| Formula | Case | Method | Nearest-neighbour C_ads–Ru_surf distance [angstrom] | Nearest-neighbour O_ads–Ru_surf distance [angstrom] | Largest C-H bond length inside the adsorbate [angstrom] | C–C bond length in the adsorbate [angstrom] | d_C–O of the adsorbed species [angstrom] | d_O–H of the adsorbed species [angstrom] |
|---|---|---|---|---|---|---|---|---|
| CH2CH2OH adsorbed on Ru(0001) precovered with 2.0 CH2CHCHCH2 per nm² | 1.02 nm² cell | rev-vdW-DF2 | 2.17 | 2.28 | 1.15 | 1.52 | 1.46 | 0.99 |